DFT results

When a chlorine-for-oxygen substitution (next to 3 Sc) in InScCdO4 (R3m, rhombohedral) (1 of 16 replaced) is calculated with LAK, the total spin moment per cell is 0.906 μB and the maximum spin magnetic moment on a single atom is 0.165 μB.
We ran PBE on a free-standing 2D crystal of InS (P63/mmc, hexagonal) (4L) and found that its ionization potential is 5.7 eV.